{"compound": "cubic BaTiO₃", "space_group": "Pm3̄m", "system": "-1.6% biaxial strain in the (001) plane", "method": "GGA-PBE", "theoretical direct gap E_g,dir [eV]": 1.892, "experiment": "unstrained BaTiO3 (Pm-3m): band gap 3.41 eV (thermal gap from high-temperature equilibrium conductivity (above 600 C), conductivity minimum vs PO2)"}
{"compound": "MgCd₂Zn₃O₆", "space_group": "P3m1", "method": "MACE-MPA-0 (machine-learned potential)", "lowest optical phonon frequency at Γ (imaginary shown as negative) [1/cm]": 33.71}
{"compound": "In₂Ga₃AlP₆", "space_group": "P3m1", "method": "SevenNet-0 (machine-learned potential)", "K_0 [GPa]": 68}
{"compound": "Ag₃In₃SnSb", "space_group": "Pm", "system": "-1.2% biaxial strain in the (010) plane", "method": "r²SCAN", "longest Sb bond length in the first coordination shell [Å]": 2.968, "out-of-plane strain ε_⊥ for the (010) orientation [%]": 1.860}